Q: What does HISS give for interstitial O near the SiO₂/Si₀.₇₅Ge₀.₂₅(110) interface, with the Si₀.₇₅Ge₀.₂₅ strained to Si (1.8 Å into the Si0.75Ge0.25 from interface 1, bonded to 2 Si at charge 0, bonded to 2 Si at charge -2) (remark: one site in one model; one charge is only metastable; the same calculation in HSE06 missed its lab check)?
A: The E(0/-1) − EV, with EV of Si₀.₇₅Ge₀.₂₅ is 2.88 eV, the E(0/-2) − EV, with EV of Si₀.₇₅Ge₀.₂₅ is 2.29 eV and the E(-1/-2) − EV, with EV of Si₀.₇₅Ge₀.₂₅ is 1.70 eV.

Task: estimate the HSE06 result for interstitially incorporated Ge close to where the HfO₂/SiO₂ stack meets a strained Si₀.₇₅Ge₀.₂₅(001) layer pseudomorphic to Si (7.0 Å into the Si0.75Ge0.25 from interface 4, the lower (001) face of Si0.75Ge0.25 against SiO2, bonded to 2 Ge + 4 Si at charge +2, bonded to 3 Si at charge -2) (remark: one site in one model; this method missed its lab check).
Answer: E(+2/0) − EV, with EV of Si₀.₇₅Ge₀.₂₅ 0.32 eV, E_CBM(Si₀.₇₅Ge₀.₂₅) − ε(+2/0) 0.59 eV, trap energy ET − EV for the +2/0 transition, with respect to the a-HfO₂ valence band 3.80 eV, trap level (+2/0) below EC of a-HfO₂ 1.75 eV, trap energy ET − EV for the +2/0 transition, with respect to the a-SiO₂ valence band 4.37 eV and trap level (+2/0) below EC of a-SiO₂ 3.10 eV

Task: estimate the HSE06 result for S on Si's site with added H near the interface of pseudomorphic Si0.75Ge0.25 on Si(001) (3.4 Å into the Si from interface 1) (remark: one site in one model; this method missed its lab check).
Answer: E(+1/0) − EV, with EV of Si₀.₇₅Ge₀.₂₅ 0.77 eV